Simulation summary

Calculations on SrFeBi2O6 (space group R3) (+3% strain applied along the [0001] axis) with PBEsol+DMFT yield a long-time d-shell moment in the paramagnet (maximum over sites) of 4.711 μ_B and a maximum equal-time d-shell moment of 4.740 μ_B.
With PBEsol+DMFT, we obtain for NaRhCl6 (space group R-3) a long-time d-shell moment in the paramagnet (maximum over sites) of 0.317 μ_B, a maximum equal-time d-shell moment of 1.390 μ_B and a quasi-particle mass in units of the bare band mass of 1.129.